First-principles data

Ca4Ir2RhPtN4 (Fmmm) by r²SCAN -> density of states N(E) averaged over approximately EF ± 0.4 eV 0.323 states/eV per atom